Computed values

With r²SCAN ΔSCF on r²SCAN+rVV10 geometries, we obtain for a Hf atom (in Cl3Hf; bonded to 3 Cl, and to 2 O and W of the surface) of the adsorbed product of the step HfCl4 → HfCl3* + Cl* on p(2×1)-O/W(110) (0.5 ML, threefold hollow) (coverage 0.88 per nm²) (remark: not checked against measurements; the product may have lower forms; less sure for a transition metal in a compound) an EB(Hf 4f7/2) + Φ(adsorbate-free surface) − EB(Hf 4f7/2 of Hf bonded to 4 Cl in gas-phase HfCl4) of -2.79 eV, a Hf 4f7/2 binding-energy shift excluding final-state relaxation, with the pre-adsorption surface work function added (reference: Hf bonded to 4 Cl in gas-phase HfCl4) of -0.20 eV and a final-state (FS) term of the Hf 4f7/2 CLS (ref. Hf bound to 4 Cl in HfCl4 gas, adsorbate-free surface WF added) of -2.59 eV.

Calculations on an O vacancy holding one H in amorphous In-Ga-Zn oxide (In:Ga:Zn = 5:1:6) with HISS (remark: a learned potential made the glass; not checked against measurements) yield a std. dev. of ΔEr per H over sites, vacancy filled from H2 gas, charge 0 when empty and +1 when filled, Fermi level at the conduction band minimum of 0.36 eV.

With r²SCAN on r²SCAN+rVV10 geometries, we obtain for a surface Co atom (bonded to 9 Co, and to P of the adsorbate; 0.1 Å above the adsorbate-free surface's top heavy atom) beside intact adsorbed PH3 on bare Co(0001) surface (coverage 1.19 per nm²) (remark: at best metastable, as a reacted form is lower) a ground-state QTAIM charge of Co of -0.05 e, a QTAIM charge of Co in the presence of the core hole, including the hole's charge of -0.12 e, a Co local magnetic moment (spin part, ground state) of 1.52 μB and a Co local magnetic moment (spin part, with core hole) of 0.35 μB.

With HSE06-D3(BJ)//r²SCAN+rVV10 with a CCSD(T) cluster correction, we obtain for the reaction O-H* + BCl3 + MeNH2 → O-BCl2* + MeNH2·HCl (first ligand exchange) on low-cristobalite SiO2(101) carrying 4.9 single (Q³) SiOH groups per 100 Å² (1.63 nm² cell) (remark: not checked against measurements) a coadsorption energy of both molecules in the pre-reaction state, negative when bound of -2.31 eV, a ΔE from infinitely separated reactants to infinitely separated products of -1.10 eV, a reaction energy ΔE from non-interacting reactants to adsorbed products, desorption not included of -2.55 eV and a gaseous product desorption energy of 1.45 eV.

Calculations on gaseous CrO2H(OiPr) (name: hydrido(isopropoxo)dioxochromium) with binary-encounter-Bethe (BEB) theory on G0W0 levels//ωB97X-D3(BJ) (remark: not checked against measurements) yield an ionization rate constant Kiz for Maxwellian electrons at Te = 2 eV of 1.7e-16 m³/s, an ionization rate constant Kiz for Maxwellian electrons at Te = 3 eV of 1.9e-15 m³/s, an ionization rate constant Kiz for Maxwellian electrons at Te = 5 eV of 1.6e-14 m³/s and an ionization rate constant Kiz for Maxwellian electrons at Te = 10 eV of 9.6e-14 m³/s.

Calculations on the reaction In-O + HBr → In-Br + H-O of one molecule with one In-O bond in a-In2O3 (mean over 3 typical bonds) with rev-vdW-DF2 on r²SCAN+rVV10 geometries (remark: the same calculation in r2SCAN+rVV10 missed its lab check on reaction energies; a learned potential made the glass; the search is unsure in glasses with a metal; many such bonds gave no path; at some sites the attacked bond doesn't fully break; at some sites the energy may include a settling of the glass; at some sites the gap nearly closes, so one determinant may be unreliable) yield an energy of the product minus that of the free molecule plus the empty glass of 1.84 eV.

Calculations on a substitutional palladium atom in C (carbon) (space group Fd-3m) (in its lowest form at each charge) with HSE06 (remark: the spin is unsure) yield a change in defect formation energy at -1.5% volumetric strain under hydrostatic deformation, charge state 0 of 562 meV, a change in defect formation energy at +1.5% volumetric strain under hydrostatic deformation, charge state 0 of -547 meV, a strain-induced change in formation energy of the defect in charge state 0, most favourable orientation, (001) biaxial strain of -2% of 1256 meV, a strain-induced change in formation energy of the defect in charge state 0, most favourable orientation, (001) biaxial strain of +2% of -1392 meV, a formation enthalpy change of the defect in charge state 0 with uniaxial loading along [110] to -1% strain, preferred orientation of 254 meV and a formation enthalpy change of the defect in charge state 0 with uniaxial loading along [110] to +1% strain, preferred orientation of -372 meV.

Calculations on cleavage on the (100) plane of CaF2 (calcium fluoride) (space group Fm-3m) (fluorite-type structure, a cut that shares one atomic plane's atoms between the two sides, with F outermost on both sides) with r²SCAN (remark: not checked against measurements; this cut was chosen for its relaxed work, and a flat one may break fewer bonds) yield an ideal work of separation W_sep to create two unrelaxed surfaces of 2.73 J/m^2, an ideal cleavage strength (rigid separation) of 19.0 GPa, a separation δ at maximum traction of 0.6 Å and a rigid W_sep per broken bond of 0.25 eV.

With GGA-PBEsol, we obtain for interstitial W in rutile GeO2 (space group P42/mnm) (in the lowest form on its migration path) (remark: a rival form or path lies close; not checked against measurements) a relaxation volume in charge state +3 with the Fermi level at the valence band maximum of 31.5 Å3 and a relaxation volume ΔV_rel of the +3 charge state, Fermi energy at the conduction band edge of 56.2 Å3.

Calculations on an O atom (bonded to 1 In and 3 Zn; 3.31 Å from the defect) at an O vacancy (charge +2; the missing O was bonded to 1 In and 3 Zn; nearest metals Zn at 1.8 Å, Zn at 2.0 Å, Zn at 2.2 Å, In at 2.4 Å and Ga at 3.5 Å) in a-InGaZnO (In:Ga:Zn = 1:1:4) with r²SCAN (remark: such values missed their lab check; a learned potential made the glass; the sign means little, as η is near 1) yield a ¹⁷O quadrupole coupling constant (C_Q) of -1.84 MHz and a quadrupolar asymmetry parameter ηQ of 0.97.

Calculations on an iron interstitial in ceria (CeO2) with HSE06 yield a closest iron–oxygen distance, charge state +6 of 1.80 Å, a closest iron–oxygen distance, charge state +5 of 1.81 Å, a closest iron–oxygen distance, charge state +4 of 1.82 Å, a closest iron–oxygen distance, charge state +3 of 1.91 Å, a closest iron–oxygen distance, charge state +2 of 2.26 Å and a closest iron–oxygen distance, charge state +1 of 2.30 Å.

With r²SCAN, we obtain for cleavage on the (100) plane of NaCl (space group Fm-3m) (cut between atomic planes 2.80 Å apart, with Na and Cl outermost on both sides) (remark: not checked against measurements) a separation δ at maximum traction of 0.39 Å.